First-principles data

| Compound | System | Functional | Remark | C_Q(⁶⁷Zn) [MHz] |
|---|---|---|---|---|
| InGaZnO4 (amorphous, low density, 5.53 g/cm³) | Zn atom (bonded to 4 O; 3.47 Å from the defect) at an O vacancy holding one H (charge +1; as H on metal; the missing O was bonded to 3 Ga and 1 Zn; nearest metals Ga at 2.1 Å, Zn at 2.2 Å, Ga at 2.4 Å, Ga at 2.5 Å and Ga at 3.1 Å) | LAK on r2SCAN geometries | such values missed their lab check; a learned potential made the glass; the structure isn't a minimum in HSE06; the sign means little, as η is near 1 | -18.9 |